First-principles data

compound & space group & functional & volume [Å³ per atom] \\
\hline
SrPb3O4 & Pm-3m & SevenNet-0 (machine-learned potential) & 18 \\